## Pt-Sn compound PtSn4 (space group No. 125), (0 0 1) surface, 11.2-Å-thick slab
r2SCAN results
surface energy γ: 0.4 J m⁻²

## Nb-V-Pt compound Nb6VPt (space group No. 139), (1 0 0) surface, 4.6-Å-thick slab
PBEsol results
surface energy γ: 2.4 J m⁻²

## CaPd4In2Sn (space group R-3m)
r2SCAN+D3(BJ)-ATM results
DOS within ~0.4 eV of E_F: 0.320 states/eV per atom

## Sc3CP (space group No. 63), (1 1 0) surface, 10.0-Å-thick slab
AM05 results
remark: doubtful: it includes the strain energy of another functional's geometry
surface energy γ: 1.9 J m⁻²

## Sr-Mg-Cu-Ga compound SrMgCu2Ga2 (space group No. 164)
PET-MAD-S 1.6 (machine-learned potential) results
atomic volume: 19 Å³ per atom

## BaAu8Cu4 (space group C2/m), Ag substituting for Au (14-fold site), 1 in 16
HSE06 results
DOS within ~0.4 eV of E_F: 0.201 states/eV per atom

## Sc4AgAuHgAl (space group No. 12)
r2SCAN results
calculated electronic band gap: 0.0 eV

## scheelite-type LuPO4, (0 0 1) surface, 11.0-Å-thick slab
HISS results
remark: doubtful: it includes the strain energy of another functional's geometry
surface energy γ: 0.8 J m⁻²